Computed values

crystal	space group	case	theory	remark	result
gaseous InBr2I	-	name: dibromoiodoindium	B2GP-PLYP-D3(BJ)//ωB97X-D3(BJ)	not checked against measurements	VIE 9.98 eV; adiabatic IE 9.65 eV; electron affinity E(optimized neutral) − E(optimized anion) 2.40 eV
gas-phase dissociative electron attachment e⁻ + NsBu2 → CH3CH2CHNCH(CH3)CH2CH3 + CH3⁻	-	parent molecule: di-sec-butylaminyl radical	B2GP-PLYP-D3(BJ)//ωB97X-D3(BJ)	not checked against measurements	thermochemical threshold at 0 K 0.76 eV
amorphous Si3N4 film surface with NH2 and NH site densities of 4.3 and 4.3 nm⁻², respectively	-	tetrakis(ethylmethylamido)hafnium adsorbed, 2.33 nm² cell	r²SCAN+rVV10	one patch of a glass that a learned potential made; the slab has a lower form	minimum Hf(molecule)–N(surface) distance 2.60 Å; minimum N(molecule)–H(surface) distance 2.13 Å; Bader net charge of the adsorbate -0.02 e
InGaZnO4	P2/m	vacancy of In next to a vacancy of O, Ga and Zn ordered in rows, charge 0, spin 1/2, on the In site with 6 O at a mean 2.19 Å and the O site with 3 In and 1 Zn at a mean 2.12 Å, about Cs symmetry, nucleus: In with 6 O at 2.15 to 2.21 Å, 3.82 Å from the atom with the most spin	DD-PBE0 on HSE06 geometries	-	indium-115 quadrupole coupling constant eQV_zz/h 146 MHz; atomic spin population (Voronoi partitioning) 0.000 electrons
a-In–Ga–Zn–O with cation ratio In:Ga:Zn = 1:2:1	-	O atom (bonded to 2 Ga and 1 Zn; 2.59 Å from the defect) at an O vacancy (charge +2; the missing O was bonded to 2 Ga and 1 Zn; nearest metals Zn at 2.1 Å, Ga at 2.7 Å, Ga at 2.9 Å, Ga at 3.3 Å and Ga at 3.3 Å)	LAK on r²SCAN geometries	such values missed their lab check; a learned potential made the glass; includes a lasting rearrangement of the glass	¹⁷O C_Q 4.38 MHz
monoclinic HfO2	P21/c	F on O's site next to S on O's site, charge +1, on the O site with 3 Hf at 2.04 to 2.14 Å, atom: S with 5 Hf at 2.38 to 3.20 Å, 1 F at 2.65 Å and 7 O at 2.72 to 3.02 Å, part of the defect	DFT (r2SCAN)	-	net Bader charge on S in the ground state -1.11 e
bare NiSi(010), in the setting Pnma, whose b is the shortest axis	-	N atom (in C6H18N3Si; bonded to 2 C and Si; N-C 1.47 to 1.48 Å, N-Si 1.79 Å) of reacted SiH(NMe2)3 (split into C6H18N3Si (on Si) and H (on Ni)), coverage 0.89 per nm²	r²SCAN ΔSCF on r²SCAN+rVV10 geometries	not checked against measurements; the thin slab distorts; the surface is metastable, as it has a lower form; other products may be lower	ΔBE(N 1s) vs. N bonded to 2 C and Si in SiH(NMe2)3(g) (adsorbate-free surface work function added) 0.36 eV; initial-state part of the N 1s shift (relative to N bonded to 2 C and Si in gaseous SiH(NMe2)3, after adding the adsorbate-free surface's work function) 2.66 eV; final-state (screening) part of the N 1s shift (relative to N bonded to 2 C and Si in gaseous SiH(NMe2)3, after adding the adsorbate-free surface's work function) -2.30 eV
single Au adatom on Au(111) under 1.5% biaxial compressive strain	-	-	RPBE	the same calculation in r2SCAN+rVV10 missed its lab check on metal adatoms	adsorption energy referenced to the isolated gas-phase atom (negative if bound) -1.883 eV
wurtzite Al0.75Sc0.25N with Mg on 2.08% of the cation sites and Zr on 2.08% of the cation sites	-	stress-free, one quasi-random Al34Sc12ZrMgN48 cell	r²SCAN+rVV10	this method missed its lab check	electromechanical coupling coefficient k_t² 16.3 %
initially clean Ir(111) after adsorption of 11.8 N atoms per nm²	-	0.76 nm² cell	r²SCAN+rVV10	-	avg. Bader partial charge prior to modification, surface Ir binding 2 added N -0.07 e; mean QTAIM (Bader) atomic charge of surface Ir in the modified surface, 2 added N attached 0.48 e; initial mean bond distance to back-bonded Ir neighbors, intact bonds, for surface Ir that takes up 2 added N 2.699 Å; average length of the unbroken Ir–Ir back bonds after surface modification, for surface Ir atoms with 2 added N attached 2.743 Å
diamond cubic Si	Fd-3m	Al on Si's site next to Al on Si's site, charge -1, spin 1/2, about D3d symmetry, nucleus: Si with 3 Si at 2.34 to 2.35 Å and 1 Al at 2.40 Å, 2.4 Å from the atom with the most spin, mean of 6 alike	r²SCAN on HSE06 geometries	-	atomic spin population (Voronoi partitioning) 0.025 electrons
amorphous In-Ga-Zn oxide (In:Ga:Zn = 1:1:4)	-	O atom (neighbours Zn at 1.88 Å (which has 4 O), In at 2.06 Å (3 O), In at 2.14 Å (5 O); 2.91 Å from the defect) at an O vacancy holding one H (charge 0; as H on metal; the missing O was bonded to 2 In and 2 Zn; nearest metals In at 1.9 Å, In at 2.2 Å, Zn at 2.3 Å, Zn at 2.5 Å and In at 3.5 Å)	HSE06 on r²SCAN geometries	a learned potential made the glass; it may ionize in a larger cell; this form is never the stable one in HSE06	local s spin magnetization inside the PAW sphere 0.008 electrons; l = 1 projected spin population in the atom's PAW augmentation sphere 0.061 electrons
CoSi	P213	Co_i center	PBEsol + transition-state theory with r²SCAN vibrations	the same calculation in r2SCAN missed its lab check on diffusion in compounds	log10 D_d (D_d in cm²/s, diffusivity of the defect itself, T = 300 °C) -12.9
C	Fd-3m	Va_C-B_C associate, charge -1, spin 1, about C3v symmetry, nucleus: C with 3 C at 1.50 to 1.51 Å, with the most spin, mean of 3 alike	hybrid DFT (HSE06)	-	isotropic ¹³C hyperfine coupling constant 132 MHz; anisotropic ¹³C HFC A_aniso (A∥ = A_iso + 2A_aniso) 28.9 MHz; atomic spin population (Voronoi partitioning) 0.544 electrons; integrated s spin density inside the atomic PAW sphere 0.046 electrons; local p-channel spin population (PAW-sphere projection) 0.319 electrons
a-In–Ga–Zn–O with cation ratio In:Ga:Zn = 3:1:2	-	O atom (bonded to 1 In, 2 Ga and 1 Zn at 1.85 to 2.36 Å), defect-free, quenched sample 6	LAK on r²SCAN geometries	such values missed their lab check; a learned potential made the glass	¹⁷O C_Q -2.51 MHz
interstitial H in amorphous Ga-Zn oxide (Ga:Zn = 1:5)	-	mean over samples	HSE06 + transition-state theory with r²SCAN prefactors	a learned potential made the glass; the activation energy is too high, to judge by measurements	log10 of the defect diffusivity in cm²/s, charge +1, 100 °C -18.0; log10 of the defect diffusivity in cm²/s, charge +1, 200 °C -14.4; log10 of the defect diffusivity in cm²/s, charge +1, 300 °C -12.1; log10 of the defect diffusivity in cm²/s, charge +1, 400 °C -10.5
gas-phase reaction SnMe3 → SnMe2 + Me	-	-	a collision-limit estimate on ωB97M(2)//PBE0-D3(BJ)	not checked against measurements	upper limit of log10 k∞ (k∞ in s⁻¹) at 200 °C -1.0; upper limit of log10 k∞ (k∞ in s⁻¹) at 300 °C 2.3; upper limit of log10 k∞ (k∞ in s⁻¹) at 400 °C 4.6
surface reaction NH3* + F* → NH2* + HF* on the Ru/Si-terminated (110) surface of CsCl-type RuSi	-	-	r²SCAN+rVV10//rev-vdW-DF2	not checked against measurements	reaction energy relative to isolated adsorbed species, without coadsorbate interactions 1.41 eV
VSi2	P6222	free-standing 0.65 nm diameter [2-1-10] nanowire, 12 atoms per repeat, as V4Si8, 300 K, current along the wire, by projection on atomic spheres	DFT (r2SCAN)	partly reconstructed from the ideal cut; magnetic here, unlike the bulk, perhaps spuriously; functionals differ widely on its moments	ballistic conductance fraction at undercoordinated sites 85.0 %
bare W(110) surface	-	reaction MoCl5 → MoCl5* (between the inhibitors) at a full inhibitor layer of hexanethiol (bound by HexSH → C6H13S* + ½ H2; 6.1 per nm²), less one molecule per cell,, 1.48 nm² cell, gas at 10 Pa	transition-state theory on r²SCAN+rVV10	not checked against measurements; each molecule is taken to wait as the bound ion; from a constrained structure, not a true saddle; the inhibitors move aside, over an unknown barrier; the reference layer relaxed to a lower form; the top may be a constrained point on the way into the layer; with estimated vibrations	log10 of the backward rate constant (s⁻¹) at 400 °C -10.4; log10 γ (γ = reaction probability per collision) at 400 °C -0.8
gaseous Hf(NEt2)4	-	name: tetrakis(diethylamido)hafnium	ωB97M-V//ωB97X-D3(BJ)	not checked against measurements	VIE 7.21 eV; adiabatic IE 6.76 eV
gaseous AlH(N(CH3)2)2	-	10 Pa in 100 Pa of N2	unimolecular rate theory on ωB97M(2)//PBE0-D3(BJ)	the same calculation in ωB97M-V missed its lab check on main-group rates	log10 of the summed rate of all one-step unimolecular decomposition pathways in s⁻¹ at 100 °C -12.6; log10 of the summed rate of all one-step unimolecular decomposition pathways in s⁻¹ at 200 °C -7.1; log10 of the summed rate of all one-step unimolecular decomposition pathways in s⁻¹ at 300 °C -3.5; log10 of the summed rate of all one-step unimolecular decomposition pathways in s⁻¹ at 400 °C -1.0; T at which k_uni,tot = 0.01 s⁻¹ (one-step decomposition) 355 °C
the reaction AlH(CH3)2Cl* + Ti(CH3)Cl2* → Al(CH3)2Cl* + TiH(CH3)Cl2* on Al-terminated Al3Ti(110)	-	-	harmonic transition-state theory on r²SCAN+rVV10//rev-vdW-DF2	the same calculation in rev-vdW-DF2 missed its lab check on barriers; an adsorbate has partly split; the program warned about an electronic state; only an estimate, as no saddle converged	log10 of the backward rate constant in site⁻¹ s⁻¹ at 300 °C and unit coverages 3.2
Ga-O bond cleavage by HF in aqueous solution in Ga(OH)2(H2O)-OIn(OH)2(H2O) (a cluster model for In, Ga, Zn or Sn oxides such as IGZO or ITO)	-	3 further explicit waters, etchant at 1 mol/L, a path on which the metal first binds the new group	ωB97M-V/C-PCM//B3LYP-D4	this method missed its lab check; includes the metal's uptake of water; the metal may hold too few waters; forms with a further bridge, which can be much lower, were left out	Gibbs free energy of the reactant complex relative to the separated reactants at 25 °C -82.9 kJ/mol; Gibbs free energy of the first transition state (Ga-F bond formation) relative to the separated reactants at 25 °C -52.7 kJ/mol; G_rel of the intermediate after coordination of a new non-water ligand to the metal and before bond cleavage (25 °C, reference: separated reactants) -83.3 kJ/mol; ΔG(isolated reactants → transition state 2) for cleavage of the Ga–O bond at 25 °C -57.8 kJ/mol; ΔG(separated reactants → product complex) at 25 °C -68.8 kJ/mol